First-principles data

* amorphous SiO2 terminated with 2.1 OSiMe3 and 2.1 OH per nm², surface C atom (bonded to 3 H, and to C of the adsorbate; 0.1 Å above the adsorbate-free surface's top heavy atom) beside reacted CF3COOH (turned into C3H4F3O2 (with CH3 from the slab, on Si)), coverage 0.69 per nm²: r2SCAN+rVV10 (remark: one small patch, and a learned potential made the glass; the surface is metastable, as it has a lower form; other products may be lower) bond length C-H 1.09 Å, bond length C-C (to the adsorbate) 1.52 Å
* baddeleyite (zirconium oxide), niobium–germanium defect pair (NbZr–GeZr), charge 0, spin 1/2, about C1 symmetry, nucleus: O with 1 Ge at 1.84 Å and 2 Zr at 2.12 to 2.16 Å, 1.84 Å from the atom with the most spin: HSE06 (remark: this charge is never the stable one) isotropic ¹⁷O hyperfine coupling a -67.5 MHz, axial ¹⁷O hyperfine coupling b (A∥ = a + 2b) -13.4 MHz, quadrupole coupling eQVzz/h of ¹⁷O -4.64 MHz, field-gradient asymmetry η 0.38, net spin on the atom (in its Voronoi cell) 0.082 electrons, net s spin on the atom (in its PAW sphere) 0.008 electrons
* amorphous oxide with a metal composition of In:Ga:Zn = 1:3:2, Ga atom (bonded to 4 O; 3.56 Å from the defect) at interstitial H (charge +1; as a hydroxyl; nearest metals Zn at 2.3 Å, In at 2.6 Å, Ga at 2.8 Å, Zn at 2.9 Å and Ga at 2.9 Å): HSE06 on r2SCAN geometries (remark: such values missed their lab check; a learned potential made the glass; includes a lasting rearrangement of the glass) quadrupole coupling C_Q of ⁷¹Ga 12.2 MHz
* ordered In0.25Al0.75As (No. 215), iron interstitial (Fe_i), an ordered alloy, in the growth that favours it most, with chemical potentials relative to the elements of 0 eV for Fe: r2SCAN with HSE06 band edges (remark: a lower state may be missing; not checked against measurements) formation energy with Fermi level at valence band top (charge +2) 0.64 eV, formation energy with Fermi level at valence band top (charge +1) 1.22 eV, formation energy with Fermi level at valence band top (charge 0) 2.62 eV, formation energy with Fermi level at valence band top (charge -1) 5.06 eV, formation energy with Fermi level at valence band top (charge -2) 7.44 eV, formation energy with Fermi level in mid gap 2.29 eV
* a-InGaO (In:Ga = 2:1), O atom (bonded to 4 In at 2.10 to 2.25 Å), defect-free, quenched sample 6: LAK on r2SCAN geometries (remark: such values missed their lab check; a learned potential made the glass) quadrupole coupling C_Q of ¹⁷O 1.88 MHz
* cubic boron arsenide (No. 216), nickel-on-boron substitution (NiB), charge +1, no free-carrier scattering: r2SCAN + T-matrix and Boltzmann transport (remark: this method missed its lab check on dopants that give free carriers; rough, as it's largely extrapolated to long waves; rough, as its electronic state depends on the k-points) lattice thermal conductivity at 300 K (1e21 defects/cm³) 24.0 W/(m K)
* O/Ru(0001) at θ = 1/4 ML, hcp hollow sites, (2×2), band of the antisymmetric deformation of CH3 bonded to three Ru (the higher in wavenumber of 2 such; one mode per cell) at the reacting site after the step AlMe3 → AlMe2* + Me*, 1.0 nm² cell: PBEsol (remark: not checked against measurements; the product may have lower forms) infrared intensity (per cell, field normal to the surface) 0.1 km/mol
* bare tetragonal SrTiO3(001), SrO-ended, ordered monolayer of the phosphonic acid C18H39O3P (R-PO(OH)2 → RPO3H* + H*, R = octadecyl, H* on a surface anion), 4.95 molecules per nm², 3 per cell: BEEF-vdW on rev-vdW-DF2 geometries (remark: not checked against measurements) reaction energy per molecule (from the uncoated surface and the gas, negative if favourable) -3.46 eV
* β-Ga2O3 (C2/m), Hg on Ga's site, charge +1, spin 1, on the Ga site with 6 O at a mean 2.00 Å, about Cs symmetry, nucleus: Hg with 6 O at 2.09 to 2.20 Å, part of the defect and with the most spin: PBEsol on HSE06 geometries (remark: the isotropic part lacks core polarization) isotropic ¹⁹⁹Hg hyperfine coupling a -653 MHz, axial ¹⁹⁹Hg hyperfine coupling b (A∥ = a + 2b) -16.3 MHz
* Li segregated at the Σ5 (310)[001] symmetric tilt grain boundary in fcc Cu, one solute atom per 0.81 nm²: r2SCAN (remark: not checked against measurements) free-surface segregation energy from a substitutional site in bulk Cu (negative if bound) (solute at its most stable site on either fracture surface) -1.07 eV
* adjacent substitutional niobium (on the tungsten site) and fluorine (on the selenium site) in free-standing monolayer 2H-WSe2: HSE06 (remark: not checked against measurements) binding energy (positive if they attract) (between neutral defects) 1.69 eV
* c-SrTiO3:F (Pm-3m) with F_O on 4.17% of O sites, 2.1×10²¹ cm⁻³, periodic array of neutral dopants, at the undoped r2SCAN lattice, no spin-orbit coupling: r2SCAN (remark: not checked against measurements; forms that distort the whole host were lower) shift of the valence band edge on doping (aligned at the host's cores) -0.081 eV, spectral weight kept by the valence band edge 85 %, share of the valence band edge on F 0.1 %, shift of the conduction band edge on doping (aligned at the host's cores) 0.128 eV, spectral weight kept by the conduction band edge 97 %, share of the conduction band edge on F 0.0 %
* nitrided SiO2/Si(001), O atom (bonded to 2 Si at 1.61 to 1.65 Å with an angle of 148°; 1.9 Å from the defect's centre; 0.3 Å into the amorphous SiO2 from the interface) at a regular Si-Si bond with added H and OH (charge 0; 1.0 Å into the Si from the interface) in a stack: HSE06 ΔSCF (remark: atoms' shifts narrowly missed their lab check; one small model of the interface) core-level O 1s binding-energy shift (relative to the same atom without the defect) 0.14 eV
* amorphous oxide with a metal composition of In:Ga:Zn = 5:1:6, O atom (bonded to 2 In, 1 Ga and 1 Zn; 2.84 Å from the defect) at an O vacancy with one H 3.2 Å away (charge -1; as H on metal; the missing O was bonded to 1 In, 1 Ga and 1 Zn; the metals nearest to the vacant site are In at 1.7 Å, In at 2.0 Å, In at 2.3 Å, Zn at 2.3 Å and Zn at 3.7 Å): LAK on r2SCAN geometries (remark: such values missed their lab check; a learned potential made the glass; the structure isn't a minimum in HSE06; metals trap two of the electrons, and in HSE06 such forms are almost never as stable as charge +1) quadrupole coupling C_Q of ¹⁷O 2.99 MHz
* freestanding (0001)-oriented film of wurtzite AlN (P63mc, 2 cation layers thick), 2×2 cell, with 3 × (OH⁻ added on the positive face and H⁺ added on the negative face) per 33 Å² cell: one-shot HSE06 on r2SCAN+rVV10 orbitals and geometries (remark: not checked against measurements; it may have no barrier to the lower form; sensitive to the arrangement of H; only metastable; the k-mesh can miss a band edge) ionisation energy (polarization's positive face) 6.96 eV, ionisation energy (polarization's negative face) 4.83 eV, electron affinity (polarization's positive face) 3.01 eV, electron affinity (polarization's negative face) 0.88 eV, computed band gap (counting any surface states) 4.0 eV
* product complex of the vapor-phase ligand redistribution SiHBr3 + AlH3 → SiH2Br2 + AlH2Br, singlet: r2SCAN-D4//ωB97X-D3(BJ) (remark: not checked against measurements) enthalpy at 298 K relative to the separated reactants -112.4 kJ/mol